rhombohedral Lu6S12Te (R-3, #148) by PET-OMat-S (machine-learned potential) (remark: without LO-TO splitting) → ω_max(Γ) 326 cm-1